Simulation summary

[M05] ceria (CeO2) [Fm-3m], -1.5% uniaxial strain along [001]: calculated bandgap energy = 4.44 eV [observed: unstrained CeO2 (Fm-3m): band gap 3.19 eV]
[B3LYP] Ga2BP3 [P3m1], +1.2% uniaxial strain along [0001]: calculated bandgap energy = 2.15 eV